First-principles data

Crystal, Space group, Case, Theory, Remark, Result, lab value
weberite-type Sm3TaO7, C222_1, -, r2SCAN meta-GGA, 4f moments left out, magnetic moment 0.00 μ_B/atom, -
orthorhombic La5LuGe2, Amm2, -, r2SCAN meta-GGA, -, formation energy per atom -0.53 eV/atom, -
cubic Ra2ScAsO6, Fm-3m, -, r2SCAN meta-GGA, -, formation energy per atom -2.69 eV/atom, -
tetragonal PdHgCd2, I4/mmm, -, isotropic Eliashberg theory in PBEsol, -, Tc (isotropic Migdal–Eliashberg) 0.0 K, -
tetragonal Sc4Zr4Pt7Cu, P4/mmm, spin polarisation off, r2SCAN meta-GGA, -, crystallographic density Dx 11.37 g/cm3; cohesive energy (E_coh) 6.19 eV/atom; total density of states (TDOS) at EF 0.905 per eV per atom, -
Ag3AuO2, R-3m, -, HSE06 with spin-orbit coupling, -, "signed inversion gap at the HSE06 level (positive if normal, negative if inverted) 1.66 eV; bandgap calculated using HSE06 with SOC 1.61 eV; HSE06 topological band gap 0.00 eV", -
hexagonal Ca3LaGa8, P6/mmm, -, "phonons alone in r²SCAN, at 300 K", -, "electron λ_mfp (300 K, r2SCAN) 7.1 nm", -
CsCl-type TlI, -, -, r²SCAN+rVV10, -, electron effective mass for density of states calculations 0.84 m₀; effective electron mass mn* in the direction of lowest mass 0.35 m₀; m*e along the heaviest axis 0.35 m₀; interband spacing to the next-higher band at the electron band edge 0.00 eV; density of states effective mass of holes mdh 3.44 m₀; minimum eigenvalue of the hole effective-mass tensor 0.57 m₀, -
Sr4SnW2O12, R-3, -, DD-r²SCANH with spin-orbit coupling, -, calculated E_gap 5.71 eV, -
layered LiRhO2, R-3m, element: Li, "r²SCAN, harmonic", -, RMS displacement of Li along one axis at 298 K (r2SCAN) 0.145 angstrom, -
trigonal LaAuCdP2, P3m1, -, r2SCAN meta-GGA, -, magnetic moment 0.00 μ_B/atom, -
tetragonal CsRbLi2Cl4, P4mm, -, r²SCAN+rVV10, -, crystallographic density Dx 2.93 g/cm3; ΔE vs. competing phases 7 meV atom⁻¹; cohesive energy (E_coh) 3.48 eV/atom, -
rhombohedral AgNO3, R3m, -, r²SCAN+rVV10, -, magnetic moment 0.00 μ_B/atom, -
hexagonal CaInAl, P6_3mc, -, r2SCAN meta-GGA, -, formation energy per atom -0.46 eV/atom, -
hexagonal Bi4Te5S, P-6m2, -, HSE06+D3, -, formation energy per atom -0.26 eV/atom, -
orthorhombic CuHfTaS5, Cmc2_1, -, r²SCAN+rVV10, -, electron effective mass 0.57 m₀, -
CsCaLuF6, F-43m, -, r2SCAN meta-GGA, -, crystallographic density Dx 4.46 g/cm3; cohesive energy (E_coh) 5.37 eV/atom, -
orthorhombic Cs4SnSiP4, I222, -, DD-r²SCANH with spin-orbit coupling, -, calculated E_gap 2.33 eV, -
trigonal CaY2Zn4Ge2, P-3m1, -, r2SCAN meta-GGA, -, magnetic moment 0.00 μ_B/atom, -
monoclinic KN3, C2/m, start: r²SCAN, GW (G0W0 from r²SCAN), -, calculated E_gap 7.72 eV, -
YBiTe6, Amm2, -, "r²SCAN+rVV10, for the best-conducting or the mean polarisation", -, lowest plasmon energy for the electric field along the most conductive direction or averaged over directions 16.58 eV, -
Li6SiAs, P4/mmm, -, "phonons alone in PBEsol, at 300 K", -, electron mean free path at room temperature 11.8 nm, -
orthorhombic LiPdGaGe, Pbam, "wavelength: 800, thickness: 10", r2SCAN meta-GGA, -, planar-surface αs 33 %; light transmittance τv of a layer of thickness 10 nm under daylight illumination 21 %; hyperbolic bandwidth 0.00 eV; difference in reflectivity between polarization directions at a wavelength of 800 nm 4 points, -
trigonal KBi2NbO6, P-3, -, HSE06 hybrid DFT, -, magnetic moment 0.00 μ_B/atom, -
cubic LiPdSb, F-43m, -, isotropic Eliashberg theory in PBEsol, -, Tc (isotropic Migdal–Eliashberg) 0.9 K, -
tetragonal InHf2SbTe2, P-4m2, -, r²SCAN+rVV10, -, mean atomic volume 23.8 Å³/atom, -
LuBi2S4Cl, C2/m, -, r2SCAN meta-GGA, -, mean atomic volume 24.4 Å³/atom, -
trigonal In2Se3, P-3m1, -, HSE06+D3, -, formation energy per atom -0.61 eV/atom, In2Se3 (phase not stated): formation enthalpy -345.6 kJ/mol (298 K)
ThCuPO, R-3m, -, r2SCAN meta-GGA, -, magnetic moment 0.00 μ_B/atom, -
tetragonal YOBr, P4/nmm, -, HSE06 hybrid DFT, -, calculated E_gap 5.78 eV, -
orthorhombic Zr2MoO4(PO4)2, Pbcn, -, r2SCAN meta-GGA, -, formation energy per atom -2.86 eV/atom, -
monoclinic RbNaNb2O6, Pm, -, GW (G0W0 from r²SCAN), -, calculated E_gap 3.74 eV, -